Calculated properties

| Crystal | Space group | Method | Band gap by r2SCANh [eV] | Excess of the least direct gap over the band gap by r2SCANh [eV] |
|---|---|---|---|---|
| CuMoS2 | Pc | r²SCANh | 1.24 | 0.07 |
| FeTi2VO7 | P-1 | r²SCANh | 1.36 | 0.00 |